Compound, Space group, System, Functional, Remark, Result
BaYPt4, "F-43m, cubic", -, r²SCAN, -, volume 20 Å³/atom
Mo6Os7Pt2N3, "Cm, monoclinic", -, r²SCAN, -, net magnetic moment 0.0 μB/atom
Co16Al15B, C2/m, -, r²SCAN, -, density 6.34 g/cm³; cohesive energy 4.71 eV/atom; states at Fermi level 0.208 per eV per atom
KTaSiO5, "C2/c, monoclinic", -, HSE, -, calculated band gap 5.1 eV
Cs3Y2I9, "P-3m1, trigonal", -, HSE, -, calculated least direct gap 3.79 eV
Hf2AlN MAX phase (10-10), -, -, r²SCAN, "on (10−10), with the saddle 0.60 eV below the gas", barrier to splitting gaseous H2O in r2SCAN 0.00 eV
InHf29N40, "C2/m, monoclinic", -, r²SCAN, -, shear modulus 122 GPa; Young's modulus 305 GPa
W13Re12Ga4, I-43m, (100) surface, r²SCAN, -, work function 4.8 eV